First-principles data

formula; system; method; remark; result
vacuum-separated ZrO₂ (010) slab containing 12 cation layers and constructed from the monoclinic structure (space group P21/c); adsorbate-free; one-shot HSE06 on r²SCAN+rVV10 orbitals and geometries; "not checked against measurements; the k-mesh can miss a band edge"; Eea relative to the bulk conduction-band edge (mean of both sides) 3.48 eV
bare Mo(110) versus amorphous SiO2 with 4.1 OH per nm²; "initial uptake of Mo(CO)6 after the inhibitor CF3COOH (100 Pa; a layer with a one-molecule gap in each cell wherever it stays), precursor at 10 Pa"; transition-state theory on r²SCAN+rVV10 (no better than guessing on published processes); "this method missed its lab check on sticking probabilities; first steps on ideal surfaces, not a film's selectivity; one patch of a glass that a learned potential made; the slab has a lower form; this approach missed its lab check on selectivity; uptake on Mo(110) is rough"; "lg of the substrate-to-substrate uptake rate ratio, Mo(110) divided by SiO₂, T = 150 °C 2.7; lg of the substrate-to-substrate uptake rate ratio, Mo(110) divided by SiO₂, T = 250 °C 2.7"